Computed values

- chalcopyrite AgFeSe2 in I-42d, transition: Néel: r²SCAN linear response Weiss temperature from linear-response exchange parameters -1138 K, linear-response magnon bandwidth W 143 meV, spin-wave velocity (linear response) 60.3 km/s
- cubic Laves phase Fe2Sc, transition: Curie: PBE linear response Weiss temperature from linear-response exchange parameters 901 K, linear-response magnon bandwidth W 452 meV, linear-response spin-wave stiffness constant 563 meV Å²
- trigonal Mn2CaSb2 in #164, transition: Néel: r²SCAN linear response Weiss temperature from linear-response exchange parameters -1319 K